First-principles data

With r2SCAN+rVV10, we obtain for BaLiMn3N3 (P4/nmm) a heat of formation of -0.67 eV atom⁻¹.
With r2SCAN+rVV10, we obtain for Pb2S3 (Pnma) a heat of formation of -0.35 eV atom⁻¹.
With DFT-r2SCAN, we obtain for KP2Rh4Zn2 (P4/mmm) a heat of formation of -0.63 eV atom⁻¹.
With r2SCAN+U, we obtain for OV (C2/m) a heat of formation of -2.10 eV atom⁻¹. Experimentally, OV (NaCl type, Fm-3m) has a formation enthalpy of -431 kJ/mol.
Calculations on As (P-3m1) with r2SCAN+rVV10 yield a heat of formation of 0.22 eV atom⁻¹. Experiment gives As (yellow) a formation enthalpy of 14.6 kJ/mol, or 0.151 eV/atom (relative to grey arsenic).
With r2SCANh, we obtain for wurtzite-derived Mg2SbN3 (Cmc21) a heat of formation of -0.53 eV atom⁻¹.
Calculations on In2MgPt (Cmcm) with DFT-r2SCAN yield a heat of formation of -0.54 eV atom⁻¹.
Calculations on Cl3NY2 (C2/m) with DFT-PBE yield a heat of formation of -2.17 eV atom⁻¹.
Calculations on AgI2Li (P4/nmm) with DFT-r2SCAN yield a heat of formation of -0.81 eV atom⁻¹.
Calculations on NaNiO4Ru (P-1) with DFT-r2SCAN yield a heat of formation of -1.33 eV atom⁻¹.
Calculations on KO3Sb (Fd-3m) with r2SCAN+rVV10 yield a heat of formation of -1.83 eV atom⁻¹.
With DFT-r2SCAN, we obtain for Co3Pt2Y (P6/mmm) a heat of formation of -0.40 eV atom⁻¹.
Calculations on Ag3CoF6 (C2/m) with r2SCAN+U yield a heat of formation of -1.51 eV atom⁻¹.
With r2SCAN+U, we obtain for BaCo4O12Ra3 (Cm) a heat of formation of -1.79 eV atom⁻¹.
Calculations on HgPdS2 (C2/m) with DFT-r2SCAN yield a heat of formation of -0.33 eV atom⁻¹.
With DFT-r2SCAN, we obtain for O2SY2 (Amm2) a heat of formation of -3.42 eV atom⁻¹.
With DFT-PBE, we obtain for LuRbTe2 (R-3m) a heat of formation of -1.32 eV atom⁻¹.
With r2SCAN+rVV10, we obtain for RbNa3Pt2C4 (P-3m1) a heat of formation of -0.04 eV atom⁻¹.
With r2SCAN+rVV10, we obtain for Bi2F6IRb (P-3m1) a heat of formation of -2.45 eV atom⁻¹.
Calculations on Ti3Ni4 (P-6m2) with DFT-r2SCAN yield a heat of formation of -0.26 eV atom⁻¹.
With DFT-PBE, we obtain for CoRh2Sn (I4/mmm) a heat of formation of -0.19 eV atom⁻¹.
Calculations on fergusonite YNbO4 (C2/c) with DFT-PBEsol yield a heat of formation of -3.25 eV atom⁻¹.
With DFT-HSE06, we obtain for F3Mo (Cmmm) a heat of formation of -2.50 eV atom⁻¹.
Calculations on LiMnSi2O6 (Cmc21) with r2SCAN+U+rVV10 yield a heat of formation of -2.69 eV atom⁻¹.
With r2SCAN+rVV10, we obtain for La2MoN4 (P21) a heat of formation of -1.30 eV atom⁻¹.
Calculations on Ni2TaTe3 (P21/m) with r2SCAN+rVV10 yield a heat of formation of -0.38 eV atom⁻¹.
Calculations on BiIMnSe2 (C2/m) with r2SCAN+rVV10 yield a heat of formation of -0.66 eV atom⁻¹.
With r2SCAN+D3, we obtain for BaI5SbSr3 (Cm) a heat of formation of -1.84 eV atom⁻¹.
Calculations on WTe2 (P21/m) with r2SCAN+D4 yield a heat of formation of -0.11 eV atom⁻¹. Experimentally, WTe2 (Pmn21) has a formation enthalpy of -38 kJ/mol (single crystal, 298.15 K, fluorine combustion calorimetry).
Calculations on FeCoP (P4/nmm) with DFT-r2SCAN yield a heat of formation of -0.38 eV atom⁻¹.
With optB86b-vdW, we obtain for BrLaSi (P-3m1) a heat of formation of -1.35 eV atom⁻¹.
With r2SCAN+rVV10, we obtain for CrO5PV (Imma) a heat of formation of -2.47 eV atom⁻¹.